Calculated properties

[WC] intermetallic La3Cu(100) surface (Pnma), t_film = 7.0 Å: work function φ = 2.10 eV
[r2SCAN+SOC] ZrNi5B2 (zirconium nickel boride) (Immm), (100) slab, t_film = 5.1 Å: near-Fermi-level density of states (DOS, window half-width ≈ 0.2 eV) = 0.593 states/eV per atom
[r2SCAN] cubic HfV2O7 (Pa-3), Pb substituting for vanadium, substituted fraction x = 1/8: net spin magnetisation per cell = 1 Bohr magnetons, largest single-site spin moment (m_max) = 0.091 Bohr magnetons
[BEEF-vdW] HfTi2C3 (hafnium titanium carbide) (I4/mmm): near-Fermi-level density of states (DOS, window half-width ≈ 0.2 eV) = 0.141 states/eV per atom
[PET-OMat-S (machine-learned potential)] Ga3Al3Sb2PAs3 (Cm): volume per atom = 25.1 Å³ per atom
[PBEsol] ordered Ta0.5Nb0.5P (Pc), neutral Nb vacancy (site 2 of 2), 32-atom supercell, elemental reference states: ΔEf = 4.89 eV
[r2SCAN+D4] ordered In0.5Ga0.5S (P6_3mc), atomically thin sheet, 3 monolayers (remark: doubtful): ionisation energy = 6.60 eV
[PBE0] GaAl2PSb2 (P1): calculated max. energy gap near EF = 1.444 eV, calculated energy gap between occupied and unoccupied states = 1.444 eV
[AM05] ordered Hf0.25Zr0.75P (P3m1), neutral P vacancy (site 4 of 4), 32-atom supercell, elemental reference states (remark: doubtful: it includes the strain energy of another functional's geometry): ΔEf = 4.13 eV
[rVV10] TaSnSSe3 (Pm): calculated band-gap energy = 0.00 eV
[PBEsol+D3] hexagonal LiCdBO3, neutral Li on the Cd site, 36-atom supercell, elemental reference states (remark: doubtful: it includes the strain energy of another functional's geometry): ΔEf = 0.04 eV
[r2SCAN] MoPd3 (I4/mmm), neutral Mo-on-Pd antisite (site 2 of 2), 36-atom cell, Mo-rich: ΔEf = 0.58 eV
[r2SCAN+SOC] TaW5Mo6 (Immm), (001) surface, 20.1 Å film (remark: doubtful): near-Fermi-level density of states (DOS, window half-width ≈ 0.2 eV) = 0.550 states/eV per atom
[r2SCAN] HfZr2Ag, (110) film, about 9 Å thick: near-Fermi-level density of states (DOS, window half-width ≈ 0.2 eV) = 1.125 states/eV per atom
[PBEsol] LaFe2Si (R-3m), (11-20) surface, 8.1 Å film: magnetization M = 0.66 μB/atom
[MACE-MPA-0 (machine-learned potential)] Ca4AgCuN2 (calcium silver copper nitride) (Amm2), (110) slab, t_film = 4.3 Å: surface energy per unit area = 1.05 J m⁻²
[PBEsol] In2Te (indium telluride) (C2/m), (001) slab, t_film = 12.6 Å: near-Fermi-level density of states (DOS, window half-width ≈ 0.2 eV) = 0.250 states/eV per atom
[r2SCAN] AuAsTe4(010) surface (C2/m), t_film = 4.2 Å: average nearest-neighbour interatomic distance = 2.635 Å, distance between the top and bottom atomic planes of the slab = 2.710 Å, smallest interatomic separation = 2.592 Å
[HSE06] Zn4SbPN6 (Cm): volume per atom = 11.7 Å³ per atom
[r2SCAN+D3(BJ)-ATM] VP2O7 (P1), neutral vanadium on the P site, 40-atom supercell, elemental reference states (remark: doubtful: it includes the strain energy of another functional's geometry): ΔEf = -0.42 eV
[PET-OMat-S (machine-learned potential)] YBiS (P4/nmm): volume per atom = 25.9 Å³ per atom
[r2SCAN+SOC] intermetallic WMo2Cr (P4mm): near-Fermi-level density of states (DOS, window half-width ≈ 0.4 eV) = 0.570 states/eV per atom
[r2SCAN+rVV10] La2Co2GeSi (P4mm): near-Fermi-level density of states (DOS, window half-width ≈ 0.4 eV) = 0.655 states/eV per atom, spin polarization near the Fermi level = 5.08 %, largest single-site spin moment (m_max) = 0.744 Bohr magnetons
[HSE06] Sc2As (scandium arsenide) (P4/nmm), (001) slab, t_film = 22.3 Å: work function φ = 2.44 eV
[r2SCAN] ordered Ba0.5Sr0.5O(11-20) surface (P-6m2), t_film = 9.1 Å: E_vac − E_CBM = 0.88 eV
[PET-MAD-S 1.6 (machine-learned potential)] Nb2Sn4S6Se5Cl (Cm), close pair (remark: doubtful: it includes the strain energy of another functional's geometry): E_int of the pair (< 0 for attraction) = 0.099 eV
[PBEsol+D3(BJ)] InGa2AsSb2 (Imm2): calculated band-gap energy = 0.00 eV
[r2SCAN] HfRuSi (Pnma), (100) surface, 6.4 Å film: average nearest-neighbour interatomic distance = 2.453 Å, distance between the top and bottom atomic planes of the slab = 5.953 Å, smallest interatomic separation = 2.324 Å
[r2SCAN+SOC] intermetallic W4Mo5(110) surface (I4/mmm), t_film = 20.0 Å (remark: doubtful): near-Fermi-level density of states (DOS, window half-width ≈ 0.2 eV) = 0.555 states/eV per atom
[r2SCAN] SrHfPt (P4/nmm), (100) surface, 11.7 Å film: work function φ = 3.12 eV
[rVV10] ordered In0.125Ga0.5Al0.375Se (P3m1), Ge substituting for Al (site 1 of 3), substituted fraction x = 1/12: substitutional energy = 1.73 eV
[r2SCAN] intermetallic HfZrMoZn (P4mm), Nb substituting for Zr, substituted fraction x = 1/8: substitutional energy = 0.19 eV